Computed values

Compound; System; Functional; Remark; Result
(100)-oriented Si₀.₅Ge₀.₅ with a 2×1 surface whose dimer atoms each carry one F; etch step (*Ge)(*Si)(*SiF)GeF + F2(g) → (*Ge)(*SiF)GeF2 + *SiF (F2 breaking the Ge-Si back bond), Ge site, starting neighbours F 1.75 Å, Si 2.40 Å, Si 2.47 Å, Ge 2.44 Å, the 2.40 Å bond breaks, 1.22 nm² surface cell; r2SCAN+rVV10; "its k-points omit Γ, so the gap may be too wide; one random arrangement of the alloy"; "energy of the highest occupied state of the initial slab, referenced to vacuum -7.05 eV; energy of the lowest unoccupied state of the initial slab, referenced to vacuum -5.64 eV; vacuum-referenced energy of the slab's highest occupied state after reaction and desorption of any volatile product -7.25 eV; vacuum-referenced energy of the slab's lowest unoccupied state after reaction and desorption of any volatile product -5.70 eV"
otherwise clean InP(001)-2×4 with mixed dimers; "reaction AsH2C(CH3)3(g) + Cl* → AsHC(CH3)3* + HCl(g) (exchange with a surface group; the molecule's H atom bonds to the surface group's Cl atom, and the rest of the molecule stays on the surface) at a surface In atom, a neighbouring P is H-terminated, 2.77 nm² supercell"; r2SCAN+rVV10; its k-points omit Γ, so the gap may be too wide; "energy of the slab's highest occupied state with respect to vacuum prior to reaction -5.05 eV; E_LUMO of the slab vs. vacuum (before the step) -3.72 eV; vacuum-referenced highest occupied level of the reacted slab once any volatile product has desorbed -3.91 eV"